[DFT (r2SCAN)] interstitial O at the Σ7 (321)[-111] symmetric tilt grain boundary in CsCl-type RuAl, solute coverage of one atom per 1.00 nm² (remark: not checked against measurements; the host has moments that may be an artifact): Rice-Wang change in work of separation per solute atom, solute at its most stable site on either fracture surface (negative if embrittling) = -1.32 eV, change in ideal work of separation per area, solute in its most stable free-surface site on either side = -0.21 J/m2, free surface segregation energy E_seg (bulk RuAl interstitial reference, solute in its lowest-energy site on either fracture surface, exothermic negative) = -2.33 eV
[DFT (r2SCAN)] As replacing Si at the (103)[010] STGB in C11b WSi2, solute coverage of one atom per 1.00 nm² (remark: not checked against measurements): Rice-Wang change in work of separation per solute atom, solute at its most stable site on either fracture surface (negative if embrittling) = -1.47 eV, change in ideal work of separation per area, solute in its most stable free-surface site on either side = -0.24 J/m2, surface binding energy of the solute with respect to a substitutional site in bulk WSi2, most stable site on either fracture surface, negative for binding = -1.78 eV
[DFT (PBEsol)] Cu (fcc) sigma-3 (111)[1-10] symmetric tilt grain boundary containing N, solute coverage of one atom per 0.66 nm² (remark: only its sign in r2SCAN was checked against measurements): Rice-Wang change in work of separation per solute atom, solute at its most stable site on either fracture surface (negative if embrittling) = -0.64 eV
[RPBE] interstitial C at the Si-terminated CoSi2(111)/N-terminated WC-type TaN(0001) coincidence interface, solute coverage 1 atom per 0.86 nm², 7:12 coincidence cell, 10.9° rotation, TaN strained -2.2% and -2.2% (remark: the same calculation in r2SCAN missed its lab check; an idealized interface, with no sites tried inside the TaN; a lower structure may exist; the clean interface may be only metastable; a lower, rearranged form isn't counted; the conductor would break within itself first; the fracture surfaces are metastable): Rice-Wang change in work of separation per solute atom, solute on the CoSi2 fracture surface (negative if embrittling) = 1.75 eV
[DFT (r2SCAN)] W at the (11-22)[1-100] symmetric tilt grain boundary of hcp Ru, solute coverage of one atom per 0.95 nm² (remark: only its sign was checked against measurements; the host has moments that may be an artifact): Rice-Wang change in work of separation per solute atom, solute at its most stable site on either fracture surface (negative if embrittling) = -0.14 eV, change in ideal work of separation per area, solute in its most stable free-surface site on either side = -0.02 J/m2
[DFT (PBEsol)] Rh (fcc) sigma-3 (112)[1-10] symmetric tilt grain boundary containing N, solute coverage of one atom per 0.71 nm² (remark: only its sign in r2SCAN was checked against measurements): Rice-Wang change in work of separation per solute atom, solute left in its as-cleaved position (negative if embrittling) = -1.07 eV
[DFT (PBEsol)] interstitial N at the coincidence interface of Si-terminated NiSi2(111) with Ta-terminated WC-type TaN(0001), one solute atom per 0.88 nm², matched at 7:12 surface cells, rotated by 10.9°, TaN strained by -1% and -1% (remark: the same calculation in r2SCAN missed its lab check; an idealized interface, with no sites tried inside the TaN; the conductor would break within itself first): Rice-Wang change in work of separation per solute atom, solute on the TaN fracture surface (negative if embrittling) = -1.82 eV
[RPBE] Cl substituting for Co at the Σ11 (113)[1-10] symmetric tilt grain boundary in fluorite CoSi2, one solute atom per 0.94 nm² (remark: not checked against measurements; the fracture surfaces are metastable): Rice-Wang change in work of separation per solute atom, solute at its most stable site on either fracture surface (negative if embrittling) = -4.47 eV
[DFT (PBEsol)] RhAl (CsCl prototype), Σ3 (112)[1-10] symmetric tilt grain boundary, Si on Al site, solute coverage of one atom per 0.87 nm² (remark: not checked against measurements): Rice-Wang change in work of separation per solute atom, solute at its most stable site on either fracture surface (negative if embrittling) = -0.52 eV
[RPBE] NiAl (CsCl prototype), Σ3 (112)[1-10] symmetric tilt grain boundary, Sn on Al site, solute coverage of one atom per 0.80 nm² (remark: not checked against measurements): Rice-Wang change in work of separation per solute atom, solute at its most stable site on either fracture surface (negative if embrittling) = -1.65 eV
[RPBE] iron at the Σ9 (114)[1-10] symmetric tilt grain boundary in bcc molybdenum, solute coverage of one atom per 0.84 nm² (remark: only its sign in r2SCAN was checked against measurements): Rice-Wang change in work of separation per solute atom, solute at its most stable site on either fracture surface (negative if embrittling) = 0.12 eV
[DFT (PBEsol)] B replacing Si at the (103)[010] STGB in C11b MoSi2, solute coverage of one atom per 0.99 nm² (remark: not checked against measurements): Rice-Wang change in work of separation per solute atom, solute at its most stable site on either fracture surface (negative if embrittling) = -0.03 eV